Computed values

| Crystal | System | Functional | Remark | Isotropic ¹⁷O hyperfine coupling a [MHz] | Axial ¹⁷O hyperfine coupling b (A∥ = a + 2b) [MHz] | Quadrupole coupling eQVzz/h of ¹⁷O [MHz] | Net spin on the atom (in its Voronoi cell) [electrons] |
|---|---|---|---|---|---|---|---|
| monoclinic hafnium oxide | Auᵢ defect, charge 0, spin 1/2, about C1 symmetry, nucleus: O with 3 Hf at 2.15 to 2.31 Å and 1 Au at 2.17 Å, 2.17 Å from the atom with the most spin | DD-PBE0 on HSE06 geometries | this charge is never the stable one | -24.8 | -12.4 | -2.98 | 0.069 |
| rutile (titanium dioxide) | V(Ti) defect, charge 0, spin 1, about C1 symmetry, nucleus: O with 1 O at 1.21 Å, part of the defect and with the most spin | DD-PBE0 on HSE06 geometries | the state is in doubt | -32.0 | 48.4 | -8.52 | 1.028 |